DFT results

formula	space group	method	remark	enthalpy of formation [eV atom⁻¹]
GaPdPt2	Fmmm	MACE-MPA-0 (machine-learned potential)	-	-0.47
BaSbSi	P-6m2	PET-OMat-S (machine-learned potential)	-	-0.36
MgZn2Al2O6	R3m	DFT (PBEsol)	-	-2.35
Pd2Ta3HfSi4	Cm	HSE06 hybrid DFT	-	-0.77
NbPt2Ni	I-4m2	DFT (PBEsol)	-	-0.57
RhCoMnHf	F-43m	DFT-LDA	-	-0.29
Ge2TeSe4S2	C2	r2SCAN+rVV10	-	-0.14
MgHg3Te4	R3m	optB88-vdW	doubtful: the cell isn't fully relaxed	-0.28